Calculated properties

Q: What does GGA-PBEsol give for a neutral vanadium vacancy defect in monoclinic vanadium tantalum oxide (VTaO$_4$) (P2/c) (24-atom supercell, elemental reference states)?
A: The defect formation energy is 3.15 eV.

Task: estimate the GGA-PBEsol result for a neutral As vacancy defect (site 6 of 7) in orthorhombic indium gallium aluminum arsenide (In$_3$GaAl$_3$As$_7$) (Imm2) (28-atom supercell, elemental reference states).
Answer: defect formation energy 2.71 eV

Q: What does HSE give for neutral B at an interstitial site in rhombohedral Ca-Pd compound Ca$_3$Pd$_2$ (R$\bar{3}$) (supercell of 30 atoms, under palladium-rich conditions) (remark: doubtful: it includes the strain energy of another functional's geometry)?
A: The defect formation energy is 1.59 eV.

Q: What does SevenNet-l3i5 (machine-learned potential) give for neutral O at an interstitial site in hexagonal Sr-Pt-Zn compound SrPt$_2$Zn$_3$ (P6/mmm) (36-atom supercell, elemental reference states)?
A: The defect formation energy is -2.32 eV.

Q: What does HSE give for a neutral Sn vacancy in YAl4Sn (F-43m) (48-atom cell, from the pure elements) (remark: doubtful: it includes the strain energy of another functional's geometry)?
A: The defect formation energy is 1.02 eV.

Q: What does MACE-MPA-0 (machine-learned potential) give for neutral Xe at an interstitial site in cubic barium osmium antimonide (BaOs$_4$Sb$_{12}$) (Im$\bar{3}$) (34-atom supercell, elemental reference states) (remark: doubtful: the cell, or its vacuum, may be too small for this result)?
A: The defect formation energy is 3.33 eV.

Task: estimate the GGA-PBEsol result for a neutral Te antisite on the Se site in rhombohedral KScSeTe (R3m) (28-atom supercell, elemental reference states).
Answer: defect formation energy 0.82 eV

Task: estimate the HSE result for a neutral Sn antisite on the Cu site in tetragonal Pd-Cu-Sn compound Pd$_2$CuSn (P4/mmm) (32-atom supercell, elemental reference states) (remark: doubtful: it includes the strain energy of another functional's geometry).
Answer: defect formation energy 0.83 eV

Q: What does r²SCAN give for a neutral Cu antisite on the Ti site in tetragonal Ti-Ag-Cu-Al compound TiAgCuAl (P4mm) (32-atom supercell, elemental reference states) (remark: doubtful)?
A: The defect formation energy is 0.57 eV.

Q: What does vdW-DF-cx give for a neutral Se vacancy defect (next to 3 Ga and 3 In) in monoclinic GaIn$_4$Se$_2$Te$_3$ (Cm) (30-atom supercell, elemental reference states) (remark: doubtful: it includes the strain energy of another functional's geometry)?
A: The defect formation energy is 1.33 eV.

Q: What does MACE-MPA-0 (machine-learned potential) give for a neutral La vacancy defect (site 4 of 5) in tetragonal Mg-La-Bi compound MgLa$_{14}$Bi (P4/mmm) (32-atom supercell, elemental reference states)?
A: The defect formation energy is 1.52 eV.

Q: What does rev-vdW-DF2 give for a neutral As vacancy defect (site 1 of 5) in triclinic Al$_2$As$_5$Ga$_4$Sb (P1) (24-atom supercell, elemental reference states) (remark: doubtful: it includes the strain energy of another functional's geometry)?
A: The defect formation energy is 2.35 eV.

Q: What does r²SCAN give for a neutral As interstitial in Sc4As3S (Cmmm) (32-atom cell, from the pure elements)?
A: The defect formation energy is 3.97 eV.

Q: What does r²SCAN+rVV10 give for neutral interstitial Se in triclinic Bi$_3$Sb$_3$Se$_2$Te$_7$ (P1) (30-atom supercell, elemental reference states)?
A: The defect formation energy is 0.96 eV.

Task: estimate the GGA-PBEsol result for a neutral Te vacancy (site 2 of 7) in SnGe7SeTe7 (P1) (32-atom cell, from the pure elements) (remark: doubtful: a label or description may not fit the structure that was computed).
Answer: defect formation energy 1.84 eV

Task: estimate the MS-PBEl result for a neutral H interstitial in BaRh2B2 (I4/mmm) (25-atom cell, from the pure elements) (remark: doubtful: it includes the strain energy of another functional's geometry).
Answer: defect formation energy -0.52 eV

Q: What does r²SCAN+D3(BJ)-ATM give for neutral interstitial Nb in tetragonal strontium niobium oxide (Sr$_3$Nb$_2$O$_7$) (I4/mmm) (24-atom supercell, elemental reference states)?
A: The defect formation energy is 9.58 eV.

Q: What does HSE give for a neutral Pd vacancy defect (site 2 of 4) in tetragonal Y-Ti-Pd compound Y$_2$TiPd$_9$ (P4/mmm) (24-atom supercell, elemental reference states) (remark: doubtful: it includes the strain energy of another functional's geometry)?
A: The defect formation energy is 1.78 eV.

Q: What does MACE-MPA-0 (machine-learned potential) give for a neutral S vacancy defect in trigonal SSb$_3$Zr$_5$ (P$\bar{3}$1m) (54-atom supercell, elemental reference states)?
A: The defect formation energy is 2.13 eV.

Q: What does GGA-PBEsol give for a neutral Se vacancy defect (site 5 of 5) in trigonal Hg$_3$S$_3$Se$_5$Zn$_5$ (P3m1) (48-atom supercell, elemental reference states)?
A: The defect formation energy is 3.38 eV.

Q: What does LDA give for a neutral P vacancy (4-fold site) in RbZn4P3 (R-3m) (32-atom cell, from the pure elements) (remark: doubtful: it includes the strain energy of another functional's geometry)?
A: The defect formation energy is 1.94 eV.

Task: estimate the GGA-PBEsol result for a neutral Ag vacancy defect (site 1 of 4) in tetragonal Ag-Zn-Al compound Ag$_9$Zn$_2$Al (P4/mmm) (24-atom supercell, elemental reference states).
Answer: defect formation energy 0.81 eV

Q: What does SOGGA11 give for neutral N at an interstitial site in tetragonal magnesium indium selenide (MgIn$_5$Se$_8$) (I$\bar{4}$m2) (28-atom supercell, elemental reference states) (remark: doubtful: it includes the strain energy of another functional's geometry)?
A: The defect formation energy is 2.24 eV.

Q: What does PET-OMat-S (machine-learned potential) give for a neutral Al antisite on the P site (site 3 of 3) in orthorhombic AlGa$_5$P$_3$Sb$_3$ (Pmm2) (24-atom supercell, elemental reference states)?
A: The defect formation energy is 2.65 eV.

Task: estimate the OFR2 result for a neutral Pd vacancy defect in tetragonal yttrium iridium palladium carbide (Y$_2$IrPdC) (P4/mmm) (40-atom supercell, elemental reference states) (remark: doubtful: it includes the strain energy of another functional's geometry).
Answer: defect formation energy 1.38 eV

Q: What does GGA-PBEsol give for a neutral Al vacancy (site 3 of 4) in Al (P31m) (54-atom cell, from the pure elements)?
A: The defect formation energy is 0.78 eV.

Task: estimate the HSE result for a neutral Sb vacancy defect in tetragonal silver tin antimonide (Ag$_6$SnSb) (P4/mmm) (32-atom supercell, elemental reference states) (remark: doubtful: it includes the strain energy of another functional's geometry).
Answer: defect formation energy 0.95 eV

Q: What does GGA-PBEsol give for a neutral Zr-on-Au antisite in Zr6AuGa (Pm-3) (32-atom cell, from the pure elements)?
A: The defect formation energy is 2.75 eV.

Task: estimate the LDA result for a neutral Pt vacancy defect (site 1 of 3) in tetragonal barium platinum nickel germanide (Ba$_2$Pt$_4$NiGe$_3$) (P$\bar{4}$m2) (30-atom supercell, elemental reference states) (remark: doubtful: it includes the strain energy of another functional's geometry).
Answer: defect formation energy 1.45 eV

Task: estimate the r²SCAN result for neutral Cu at an interstitial site in trigonal cadmium mercury telluride (CdHgTe$_2$) (P3$_1$21) (36-atom supercell, elemental reference states).
Answer: defect formation energy 1.30 eV

Q: What does SCAN+rVV10 give for a neutral Ga vacancy defect in cubic platinum gallium germanide (PtGaGe) (F$\bar{4}$3m) (24-atom supercell, elemental reference states) (remark: doubtful: it includes the strain energy of another functional's geometry)?
A: The defect formation energy is 2.04 eV.

Task: estimate the PET-OMAD-S (machine-learned potential) result for a neutral Zn vacancy in LaAg2Zn (R-3m) (32-atom cell, from the pure elements).
Answer: defect formation energy 1.12 eV